Calculated properties

| compound | symmetry | method | result |
|---|---|---|---|
| ordered Ga0.25Al0.75GeAsO6 | Cmm2 | r2SCAN+rVV10, averaged at 300 K | direction-averaged hole mass 1.57 m₀ |
| TlSrHfSbO6 | F-43m | r2SCAN, averaged at 300 K, over all directions | direction-averaged hole mass 1.02 m₀ |
| Rb2K2Bi2Si2O7(CO3)2 | C2 | r2SCAN, without spin-orbit coupling, averaged at 300 K, over all directions | direction-averaged hole mass 3.28 m₀ |
| Mg2ZnBeTe4 | Pc | r2SCAN+rVV10, without spin-orbit coupling, averaged at 300 K, over all directions | direction-averaged hole mass 1.05 m₀ |
| GaClF2 | P4/ncc | r2SCAN, averaged at 300 K, over all directions | direction-averaged hole mass 1.92 m₀ |
| Mg35Mn4GeO40 | Cm | r2SCAN+U, without spin-orbit coupling, averaged at 300 K, over all directions | direction-averaged hole mass 46.29 m₀ |
| beta-NaFeO2-type LiGaSe2 | - | r2SCAN+rVV10, without spin-orbit coupling, averaged at 300 K, over all directions | direction-averaged hole mass 0.88 m₀ |
| ordered BaGe1.5Si0.5O5 | P21 | a calculation of effective masses (r2SCAN on HSE06's structure, without spin-orbit coupling) | direction-averaged hole mass 19.91 m₀; effective hole mass mh* along the direction of smallest mass 10.50 m₀; DOS effective mass md* for holes 12.16 m₀; energy separation to the next band at the valence band maximum 0.05 eV; minimum energy spacing between the highest and second-highest valence bands near the band edge 0.00 eV; depth of the highest opposite-spin valence state below the valence band maximum 0.00 eV |